Simulation summary

Q: What does MACE-MPA-0 (machine-learned potential) give for neutral antisite Ni on the Ag sublattice in Ni7Ag2 (#162) (Ni-rich limit, 27-atom supercell)?
A: The formation energy is 0.39 eV.

Task: estimate the PBE0 result for F at the O position (site 1 of 4) in Sc2PbZrO6 (#31) (1-in-24 replacement).
Answer: calculated largest gap near E_F 2.873 eV, calculated HOMO-LUMO energy gap ΔE_HL 2.071 eV, total magnetization of the cell 1 μ_B and max. atomic spin moment m_s 0.217 μ_B

Task: estimate the PBEsol+DMFT result for Co11Si5 (#221).
Answer: maximum dynamically screened moment of a d shell in the paramagnetic state 1.494 μ_B, largest instantaneous d-shell moment m_inst 1.785 μ_B and quasiparticle mass enhancement 4.244

Q: What does HSE12s give for La6Pt4CuAuIn6 (#189)?
A: The density of states N(E) averaged over approximately E_F ± 0.4 eV is 0.513 states/eV per atom and the E_mix (ref. La3Pt2CuIn3 and La3Pt2AuIn3, both P-62m) is 1.862 meV/atom.

Task: estimate the WC result for neutral antisite Ta on the Al sublattice (12-fold site) in TaCoAl5 (#123) (28-atom cell, chemical potentials of the pure elements) (remark: doubtful: it includes the strain energy of another functional's geometry).
Answer: formation energy -0.15 eV

Task: estimate the BEEF-vdW result for Co2WSi2 (#69).
Answer: volume 12.4 Å³/atom

Q: What does MACE-MPA-0 (machine-learned potential) give for Na2LiRhH6 (#225) (remark: without LO-TO splitting)?
A: The highest optical phonon frequency at Γ is 1840 1/cm.

Task: estimate the vdW-DF2 result for neutral antisite Nb on the Ta sublattice (site 4 of 4) in Ta8Nb5 (#2) (Ta-rich limit, 26-atom supercell) (remark: doubtful: it includes the strain energy of another functional's geometry).
Answer: formation energy -0.14 eV

Q: What does SevenNet-0 (machine-learned potential) give for the (010) surface of Cs4IrO4 (C2/m) (13.3 Å film)?
A: The γ_surf is 0.39 J m⁻².

Task: estimate the HSE06+D3(BJ) result for Sb at the Te position in 1T-SiTe2 (1-in-36 replacement) (remark: doubtful).
Answer: density of states N(E) averaged over approximately E_F ± 0.4 eV 0.299 states/eV per atom

Task: estimate the r²SCAN result for Ag substituting for Ir in L12 TiIr3 (Pm-3m) (1 in 24).
Answer: cell length a 3.857 Å, average distance from the dopant site to its 12 nearest neighbors 2.762 Å and volume change per atom 0.495 %

Q: What does MS0 give for an Al2AsBi(110) slab (#122) (8.5 Å thick layer)?
A: The conduction band minimum below the vacuum level is 3.97 eV.

Q: What does GGA-PBEsol give for SrIr2O6 (#162)?
A: The volume is 13.8 Å³/atom.

Task: estimate the HSE result for V4GeSiN2 (#187).
Answer: density of states N(E) averaged over approximately E_F ± 0.4 eV 0.568 states/eV per atom

Q: What does MS-B86bl give for In at the Au position in CrPd9Au2 (#123) (1-in-4 replacement) (remark: not the ground state)?
A: The spin polarisation in the vicinity of the Fermi level is 17.26 % and the max. atomic spin moment m_s is 3.129 μ_B.

Task: estimate the GGA-PBEsol result for CoPd2Ni (#160).
Answer: volume 12.7 Å³/atom

Q: What does vdW-DF-cx give for neutral antisite Zr on the Fe sublattice in FeZrAs2 (#129) (32-site supercell)?
A: The density of states N(E) averaged over approximately E_F ± 0.4 eV is 0.660 states/eV per atom.

Q: What does HISS give for CaMgS2 (#63)?
A: The calculated bandgap energy is 4.51 eV.

Q: What does BEEF-vdW give for neutral H at an interstitial site in MgMnAu14 (#123) (32-site supercell)?
A: The density of states N(E) averaged over approximately E_F ± 0.4 eV is 0.330 states/eV per atom, the spin polarisation in the vicinity of the Fermi level is -15.77 %, the total magnetization of the cell is 8.838 μ_B and the max. atomic spin moment m_s is 4.125 μ_B.

Q: What does r²SCAN give for Ca2MgCu3Sn4 (#21)?
A: The cell length a is 6.181 Å, the length of lattice vector b is 6.203 Å and the cell parameter along the c axis is 11.54 Å.

Task: estimate the HSE result for Zr2AgAl2 (#127).
Answer: calculated bandgap energy 0.00 eV

Task: estimate the PET-OMAD-S (machine-learned potential) result for a Ca3Mg4Sc(110) slab (#123) (13.4 Å thick layer).
Answer: γ_surf 0.61 J m⁻²

Task: estimate the HSE result for IrRh4Al5 (P4/mmm).
Answer: density of states N(E) averaged over approximately E_F ± 0.4 eV 0.203 states/eV per atom

Q: What does r²SCAN give for a ScAgZnAl(110) slab (#216) (4.5 Å thick layer)?
A: The calculated bandgap energy is 0.00 eV.